DFT results

According to r²SCAN+rVV10, an α-In2Se3-type monolayer of In2S2Se (S-In-Se-In-S from the bottom) (lowest form kept from a search in a 1×1 cell, on the polar form's lattice, space group C2) (remark: not checked against measurements; only roughly relaxed, and may have returned to the polar or another known form) has a ΔE relative to the polar phase of -71.00 meV per 5-atom cell, a magnitude of the potential step across it of 0.00 V and a thickness between the outermost atomic planes of 6.17 Å.
According to HSE06//r²SCAN+rVV10, Ge(110), each top Ge atom capped by one H, after adsorption of 4.4 HF nm⁻² (periodic surface cell, 1.36 nm² in area) (remark: a rebuilt layer, which a real surface needn't reach; r2SCAN+rVV10 missed its lab check on level shifts) has a HOMO level of the slab's upper half relative to vacuum of -5.21 eV and a lowest unoccupied eigenvalue of the upper half of the slab, aligned to the vacuum level of -3.62 eV.